{"compound": "amorphous ternary oxide containing gallium and zinc in a mole ratio of 1 to 1", "system": "O atom (bonded to 2 Ga and 1 Zn at 1.82 to 1.96 Å), quenched structure 3, no defects", "method": "r²SCAN with semicore states", "remark": "such values missed their lab check; a learned potential made the glass", "electric quadrupole coupling constant C_Q of the O-17 nucleus [MHz]": 4.54}
{"compound": "amorphous ternary oxide containing indium and zinc in a mole ratio of 2 to 1", "system": "O atom (bonded to 3 In; 3.03 Å from the defect) at an O vacancy holding one H (charge +1; as H on metal; the missing O was bonded to 3 In and 1 Zn; nearest metals In at 2.1 Å, Zn at 2.4 Å, In at 2.6 Å, In at 2.7 Å and In at 3.0 Å)", "method": "LAK on r²SCAN geometries", "remark": "such values missed their lab check; a learned potential made the glass; includes a lasting rearrangement of the glass", "electric quadrupole coupling constant C_Q of the O-17 nucleus [MHz]": 5.11}
{"compound": "In₂O₃ with an amorphous structure", "system": "O atom (bonded to 4 In at 2.12 to 2.28 Å) (the lower in coupling of 2 such), quenched structure 7, no defects", "method": "r²SCAN with semicore states", "remark": "such values missed their lab check; a learned potential made the glass", "electric quadrupole coupling constant C_Q of the O-17 nucleus [MHz]": 1.54}
{"compound": "amorphous In-Ga-Zn-O (In:Ga:Zn = 2:1:2)", "system": "O atom (neighbours Ga at 1.82 Å (which has 4 O), Zn at 2.01 Å (4 O), In at 2.28 Å (5 O), In at 2.46 Å (6 O); 3.28 Å from the defect) at an O vacancy (charge +2; the missing O was bonded to 3 In; nearest metals In at 2.3 Å, In at 2.4 Å, In at 2.5 Å, Zn at 3.2 Å and In at 3.4 Å)", "method": "DFT (r2SCAN)", "remark": "such values missed their lab check; a learned potential made the glass; includes a lasting rearrangement of the glass", "electric quadrupole coupling constant C_Q of the O-17 nucleus [MHz]": 3.00, "ηQ": 0.64}
{"compound": "amorphous In-Ga oxide (In:Ga = 1:1)", "system": "O atom (bonded to 4 In; to 3 In without the defect; 3.20 Å from the defect) at an O vacancy (charge +2; the missing O was bonded to 2 In and 1 Ga; nearest metals In at 1.9 Å, In at 2.3 Å, Ga at 2.6 Å, Ga at 3.1 Å and In at 3.2 Å)", "method": "HSE06 on r²SCAN geometries", "remark": "such values missed their lab check; a learned potential made the glass", "electric quadrupole coupling constant C_Q of the O-17 nucleus [MHz]": 3.20}
{"compound": "amorphous In-Ga oxide (In:Ga = 3:1)", "system": "O atom (bonded to 2 In and 1 Ga at 1.87 to 2.24 Å), defect-free, quenched sample 6", "method": "r²SCAN with semicore states", "remark": "such values missed their lab check; a learned potential made the glass", "electric quadrupole coupling constant C_Q of the O-17 nucleus [MHz]": 4.13}
{"compound": "amorphous In-Ga-Zn-O (In:Ga:Zn = 3:1:1)", "system": "O atom (bonded to 2 In and 2 Zn; 2.56 Å from the defect) at interstitial H (charge +1; as a hydroxyl; nearest metals Zn at 2.3 Å, Zn at 2.5 Å, In at 2.6 Å, In at 2.8 Å and In at 2.8 Å)", "method": "HSE06 on r²SCAN geometries", "remark": "such values missed their lab check; a learned potential made the glass; includes a lasting rearrangement of the glass", "electric quadrupole coupling constant C_Q of the O-17 nucleus [MHz]": -2.93}
{"compound": "amorphous In-Ga-Zn-O (In:Ga:Zn = 1:1:2)", "system": "O atom (bonded to 2 In and 1 Ga; 3.78 Å from the defect) at an O vacancy holding two H (charge 0; as two H on metals; the missing O was bonded to 2 In and 2 Zn; nearest metals Zn at 1.8 Å, In at 2.2 Å, In at 2.4 Å, Zn at 2.6 Å and Ga at 3.3 Å)", "method": "LAK on r²SCAN geometries", "remark": "such values missed their lab check; a learned potential made the glass; the sign means little, as η is near 1", "electric quadrupole coupling constant C_Q of the O-17 nucleus [MHz]": 3.75}
{"compound": "amorphous In-Ga-Zn oxide (In:Ga:Zn = 1:3:6)", "system": "O atom (bonded to 1 Ga and 2 Zn; 2.72 Å from the defect) at interstitial H (charge -1; as H on metal; nearest metals Zn at 1.6 Å, Zn at 1.8 Å, Ga at 2.5 Å, Zn at 3.1 Å and Zn at 3.3 Å)", "method": "DFT (r2SCAN)", "remark": "such values missed their lab check; a learned potential made the glass; usually not the lowest form at this charge", "electric quadrupole coupling constant C_Q of the O-17 nucleus [MHz]": 5.32, "ηQ": 0.05}
{"compound": "amorphous In-Ga-Zn-O (In:Ga:Zn = 5:1:3)", "system": "O atom (bonded to 1 In and 2 Zn; 3.34 Å from the defect) at an O vacancy with one H 3.8 Å away (charge -1; as H on metal; the missing O was bonded to 1 Ga and 2 Zn; the metals nearest to the vacant site are In at 1.6 Å, In at 1.8 Å, Zn at 1.9 Å, Zn at 3.5 Å and In at 3.6 Å)", "method": "DFT (r2SCAN)", "remark": "such values missed their lab check; a learned potential made the glass; it may ionize in a larger cell; metals trap two of the electrons, and in HSE06 such forms are almost never as stable as charge +1", "electric quadrupole coupling constant C_Q of the O-17 nucleus [MHz]": 2.68, "ηQ": 0.59}
{"compound": "amorphous In-Ga-Zn-O (In:Ga:Zn = 2:3:1)", "system": "O atom (bonded to 1 In and 2 Ga; 3.88 Å from the defect) at an O vacancy (charge +2; the missing O was bonded to 4 In; nearest metals In at 2.0 Å, In at 2.3 Å, In at 2.3 Å, In at 2.4 Å and Ga at 3.8 Å)", "method": "DFT (r2SCAN)", "remark": "such values missed their lab check; a learned potential made the glass; includes a lasting rearrangement of the glass", "electric quadrupole coupling constant C_Q of the O-17 nucleus [MHz]": 5.43, "ηQ": 0.20}
{"compound": "amorphous In-Ga-Zn oxide (In:Ga:Zn = 1:1:4)", "system": "O atom (bonded to 1 Ga and 2 Zn; 3.16 Å from the defect) at an O vacancy (charge +2; the missing O was bonded to 2 In and 2 Zn; nearest metals Zn at 2.2 Å, Zn at 2.2 Å, Ga at 2.7 Å, In at 2.8 Å and In at 2.9 Å)", "method": "DFT (r2SCAN)", "remark": "such values missed their lab check; a learned potential made the glass", "electric quadrupole coupling constant C_Q of the O-17 nucleus [MHz]": 5.25, "ηQ": 0.32}
{"compound": "InGaZnO₄ with an amorphous structure", "system": "O atom (bonded to 2 Ga and 1 Zn; 3.40 Å from the defect) at an O vacancy holding one H (charge -1; as H on metal; the missing O was bonded to 1 In and 2 Ga; nearest metals Ga at 1.7 Å, Ga at 1.8 Å, In at 2.4 Å, Zn at 2.8 Å and Zn at 3.2 Å)", "method": "LAK on r²SCAN geometries", "remark": "such values missed their lab check; a learned potential made the glass; metals trap two of the electrons, and in HSE06 such forms are almost never as stable as charge +1", "electric quadrupole coupling constant C_Q of the O-17 nucleus [MHz]": 4.06}
{"compound": "amorphous ternary oxide containing indium and zinc in a mole ratio of 5 to 1", "system": "O atom (bonded to 3 In; 3.35 Å from the defect) at an O vacancy holding one H (charge +1; as H on metal; the missing O was bonded to 2 In and 2 Zn; nearest metals Zn at 1.9 Å, In at 2.2 Å, In at 2.3 Å, Zn at 2.7 Å and In at 3.8 Å)", "method": "LAK on r²SCAN geometries", "remark": "such values missed their lab check; a learned potential made the glass", "electric quadrupole coupling constant C_Q of the O-17 nucleus [MHz]": 4.81}
{"compound": "amorphous In-Ga-Zn-O (In:Ga:Zn = 1:4:1)", "system": "O atom (bonded to 3 Ga; 3.29 Å from the defect) at interstitial H (charge +1; as a hydroxyl; nearest metals Ga at 2.5 Å, Ga at 2.5 Å, Ga at 2.8 Å, Ga at 2.8 Å and In at 3.0 Å)", "method": "HSE06 on r²SCAN geometries", "remark": "such values missed their lab check; a learned potential made the glass", "electric quadrupole coupling constant C_Q of the O-17 nucleus [MHz]": 5.63}
{"compound": "amorphous Ga-Zn oxide (Ga:Zn = 5:1)", "system": "O atom (bonded to 2 Ga and 1 Zn; 2.58 Å from the defect) at an O vacancy holding two H (charge +2; as one H on metal and a hydroxyl; the missing O was bonded to 2 Ga and 1 Zn; nearest metals Ga at 1.8 Å, Ga at 2.1 Å, Zn at 2.5 Å, Ga at 2.9 Å and Ga at 3.1 Å)", "method": "DFT (r2SCAN)", "remark": "such values missed their lab check; a learned potential made the glass", "electric quadrupole coupling constant C_Q of the O-17 nucleus [MHz]": 3.19, "ηQ": 0.63}
{"compound": "amorphous ternary oxide containing indium and zinc in a mole ratio of 1 to 5", "system": "O atom (bonded to 2 In and 2 Zn; 3.79 Å from the defect) at an O vacancy (charge 0; the missing O was bonded to 1 In and 3 Zn; nearest metals Zn at 1.5 Å, Zn at 2.0 Å, Zn at 2.4 Å, In at 2.5 Å and Zn at 3.1 Å)", "method": "HSE06 on r²SCAN geometries", "remark": "such values missed their lab check; a learned potential made the glass", "electric quadrupole coupling constant C_Q of the O-17 nucleus [MHz]": 2.08}
{"compound": "amorphous ternary oxide containing gallium and zinc in a mole ratio of 1 to 5", "system": "O atom (bonded to 4 Zn; 3.44 Å from the defect) at interstitial H (charge -1; as H on metal; nearest metals Zn at 1.6 Å, Zn at 1.7 Å, Ga at 3.3 Å, Zn at 3.4 Å and Zn at 3.5 Å)", "method": "LAK on r²SCAN geometries", "remark": "such values missed their lab check; a learned potential made the glass; usually not the lowest form at this charge; includes a lasting rearrangement of the glass", "electric quadrupole coupling constant C_Q of the O-17 nucleus [MHz]": 1.21}
{"compound": "amorphous In-Ga-Zn-O (In:Ga:Zn = 10:1:1)", "system": "O atom (bonded to 3 In; 2.38 Å from the defect) at an O vacancy with one H 2.3 Å away (charge -1; as H on metal; the missing O was bonded to 3 In; the metals nearest to the vacant site are In at 1.5 Å, In at 1.9 Å, In at 2.3 Å, In at 3.1 Å and In at 3.5 Å)", "method": "LAK on r²SCAN geometries", "remark": "such values missed their lab check; a learned potential made the glass; it may ionize in a larger cell; metals trap two of the electrons, and in HSE06 such forms are almost never as stable as charge +1", "electric quadrupole coupling constant C_Q of the O-17 nucleus [MHz]": 5.00}
{"compound": "amorphous ternary oxide containing indium and gallium in a mole ratio of 1 to 2", "system": "O atom (bonded to 1 In and 2 Ga; 2.86 Å from the defect) at an O vacancy holding one H (charge +1; as H on metal; the missing O was bonded to 3 Ga; nearest metals Ga at 1.7 Å, Ga at 1.9 Å, Ga at 2.2 Å, In at 3.2 Å and Ga at 3.7 Å)", "method": "HSE06 on r²SCAN geometries", "remark": "such values missed their lab check; a learned potential made the glass; includes a lasting rearrangement of the glass", "electric quadrupole coupling constant C_Q of the O-17 nucleus [MHz]": 4.85}
{"compound": "amorphous ternary oxide containing indium and zinc in a mole ratio of 1 to 2", "system": "O atom (bonded to 4 In; 2.77 Å from the defect) at interstitial H (charge -1; as H on metal; nearest metals Zn at 1.6 Å, In at 2.2 Å, Zn at 2.4 Å, In at 3.1 Å and Zn at 3.1 Å)", "method": "DFT (r2SCAN)", "remark": "such values missed their lab check; a learned potential made the glass; usually not the lowest form at this charge", "electric quadrupole coupling constant C_Q of the O-17 nucleus [MHz]": -2.64, "ηQ": 0.38}
{"compound": "amorphous In-Ga-Zn-O (In:Ga:Zn = 3:2:1)", "system": "O atom (bonded to 2 In and 2 Ga; 2.58 Å from the defect) at an O vacancy holding one H (charge +1; as H on metal; the missing O was bonded to 1 In, 2 Ga and 1 Zn; nearest metals Ga at 1.8 Å, In at 2.0 Å, Ga at 2.6 Å, Zn at 3.1 Å and Ga at 3.2 Å)", "method": "HSE06 on r²SCAN geometries", "remark": "such values missed their lab check; a learned potential made the glass", "electric quadrupole coupling constant C_Q of the O-17 nucleus [MHz]": 2.22}
{"compound": "amorphous In-Ga-Zn oxide (In:Ga:Zn = 2:1:1)", "system": "O atom (bonded to 1 In, 1 Ga and 2 Zn; 3.58 Å from the defect) at interstitial H (charge +1; as a hydroxyl; nearest metals Zn at 2.5 Å, In at 2.5 Å, Ga at 2.7 Å, In at 2.7 Å and In at 2.9 Å)", "method": "HSE06 on r²SCAN geometries", "remark": "such values missed their lab check; a learned potential made the glass; includes a lasting rearrangement of the glass; the sign means little, as η is near 1", "electric quadrupole coupling constant C_Q of the O-17 nucleus [MHz]": 3.71}
{"compound": "amorphous In-Ga-Zn-O (In:Ga:Zn = 1:3:2)", "system": "O atom (bonded to 2 In and 2 Zn; 2.92 Å from the defect) at an O vacancy (charge +2; the missing O was bonded to 1 In, 2 Ga and 1 Zn; nearest metals In at 2.0 Å, Ga at 2.3 Å, Zn at 2.4 Å, Ga at 2.4 Å and In at 2.7 Å)", "method": "HSE06 on r²SCAN geometries", "remark": "such values missed their lab check; a learned potential made the glass; includes a lasting rearrangement of the glass", "electric quadrupole coupling constant C_Q of the O-17 nucleus [MHz]": -1.91}
{"compound": "amorphous ternary oxide containing indium and zinc in a mole ratio of 1 to 3", "system": "O atom (bonded to 1 In and 3 Zn; 2.88 Å from the defect) at interstitial H (charge -1; as H on metal; nearest metals Zn at 1.6 Å, In at 1.9 Å, Zn at 2.7 Å, Zn at 3.0 Å and Zn at 3.1 Å)", "method": "DFT (r2SCAN)", "remark": "such values missed their lab check; a learned potential made the glass; usually not the lowest form at this charge", "electric quadrupole coupling constant C_Q of the O-17 nucleus [MHz]": 2.18, "ηQ": 0.53}
{"compound": "amorphous ternary oxide containing indium and gallium in a mole ratio of 1 to 5", "system": "O atom (bonded to 3 Ga; 1.54 Å from the defect) at interstitial H (charge -1; as a hydroxyl; nearest metals Ga at 2.5 Å, Ga at 2.5 Å, Ga at 2.6 Å, Ga at 2.6 Å and Ga at 2.9 Å)", "method": "DFT (r2SCAN)", "remark": "such values missed their lab check; a learned potential made the glass; metals trap two of the electrons, and in HSE06 such forms are almost never as stable as charge +1; includes a lasting rearrangement of the glass", "electric quadrupole coupling constant C_Q of the O-17 nucleus [MHz]": 3.25, "ηQ": 0.53}
{"compound": "amorphous Ga2O3", "system": "O atom (bonded to 3 Ga; 2.62 Å from the defect) at an O vacancy holding two H (charge 0; as two H on metals; the missing O was bonded to 3 Ga; nearest metals Ga at 1.8 Å, Ga at 1.9 Å, Ga at 2.0 Å, Ga at 2.8 Å and Ga at 3.2 Å)", "method": "DFT (r2SCAN)", "remark": "such values missed their lab check; a learned potential made the glass", "electric quadrupole coupling constant C_Q of the O-17 nucleus [MHz]": 5.21, "ηQ": 0.61}
{"compound": "amorphous ternary oxide containing gallium and zinc in a mole ratio of 2 to 1", "system": "O atom (bonded to 2 Ga and 1 Zn; 3.38 Å from the defect) at interstitial H (charge -1; as a hydroxyl; nearest metals Zn at 2.3 Å, Ga at 2.4 Å, Ga at 2.5 Å, Ga at 2.7 Å and Ga at 2.8 Å)", "method": "LAK on r²SCAN geometries", "remark": "such values missed their lab check; a learned potential made the glass; metals trap two of the electrons; includes a lasting rearrangement of the glass", "electric quadrupole coupling constant C_Q of the O-17 nucleus [MHz]": 4.76}
{"compound": "amorphous In-Ga-Zn-O (In:Ga:Zn = 2:1:3)", "system": "O atom (bonded to 1 In and 3 Zn; 3.19 Å from the defect) at interstitial H (charge +1; as a hydroxyl; nearest metals Zn at 2.2 Å, Zn at 2.4 Å, Zn at 2.4 Å, Zn at 2.5 Å and Zn at 3.2 Å)", "method": "LAK on r²SCAN geometries", "remark": "such values missed their lab check; a learned potential made the glass; includes a lasting rearrangement of the glass", "electric quadrupole coupling constant C_Q of the O-17 nucleus [MHz]": -1.87}
{"compound": "amorphous ternary oxide containing indium and gallium in a mole ratio of 2 to 1", "system": "O atom (bonded to 4 In; 3.53 Å from the defect) at an O vacancy holding one H (charge -1; as H on metal; the missing O was bonded to 2 In and 1 Ga; nearest metals Ga at 1.9 Å, In at 2.1 Å, In at 2.3 Å, In at 3.2 Å and Ga at 3.3 Å)", "method": "HSE06 on r²SCAN geometries", "remark": "such values missed their lab check; a learned potential made the glass; metals trap two of the electrons, and in HSE06 such forms are almost never as stable as charge +1", "electric quadrupole coupling constant C_Q of the O-17 nucleus [MHz]": 3.40}
{"compound": "amorphous In-Ga-Zn-O (In:Ga:Zn = 1:2:1)", "system": "O atom (bonded to 1 In, 1 Ga and 1 Zn; 2.73 Å from the defect) at interstitial H (charge -1; as H on metal; nearest metals Zn at 1.7 Å, Ga at 1.9 Å, Zn at 2.4 Å, Ga at 2.5 Å and In at 3.4 Å)", "method": "HSE06 on r²SCAN geometries", "remark": "such values missed their lab check; a learned potential made the glass; usually not the lowest form at this charge", "electric quadrupole coupling constant C_Q of the O-17 nucleus [MHz]": 5.23}